CsKHg2F6 (space group Fm-3m) | r²SCAN | formation enthalpy -2.16 eV/atom
monoclinic Ba2 O9 V3 (space group P2_1) | r²SCAN | formation enthalpy -2.96 eV/atom
orthorhombic ordered SmMg3.25Cd0.75Ni (space group Immm) | r²SCAN | formation enthalpy -0.17 eV/atom
orthorhombic Se4 Sn3 (space group Pbam) | PBE | formation enthalpy -0.39 eV/atom
tetragonal In1 K1 Sn1 Te4 (space group I-4) | r²SCAN | formation enthalpy -0.56 eV/atom
cubic Cu1 Mn1 Ni1 Si1 (space group F-43m) | r²SCAN | formation enthalpy -0.26 eV/atom
orthorhombic Ir1 Si2 V5 (space group Pmmm) | r²SCAN | formation enthalpy -0.61 eV/atom
monoclinic Cl4 Mn1 N2 O2 (space group C2/m) | r2SCAN+rVV10 | formation enthalpy -0.62 eV/atom